r²SCAN+rVV10 run on Bi1 Cu1 Ni8 Sn2 [No. 156] finished: density of states N(E) averaged over approximately EF ± 0.4 eV = 0.699 states/eV per atom
PBEsol run on B13 O2 [No. 166] (remark: doubtful: the average over energy may be far from the value at the Fermi level itself, and can even change the other way) finished: density of states N(E) averaged over approximately EF ± 0.4 eV = 0.177 states/eV per atom
LDA run on Mg1 Mo1 N2 [No. 187] finished: density of states N(E) averaged over approximately EF ± 0.4 eV = 0.391 states/eV per atom
rev-vdW-DF2 run on Pt4 S7 Se3 Ta1 [No. 156], [1-100]–[0001] shear strain: +4.5% finished: density of states N(E) averaged over approximately EF ± 0.4 eV = 0.254 states/eV per atom, E_strain = 2.682 meV/atom, shearing stress = 0.841 GPa